Simulation summary

RPBE predicts that the (110) face of Ru₂GaGe [Fm3̄m, no. 225] has a RPBE molecular adsorption energy of H₂ of -0.38 eV. RPBE gives the (010) face of Fe₅AlSi₄ [Cmmm, no. 65] a RPBE molecular adsorption energy of H₂ of -0.32 eV.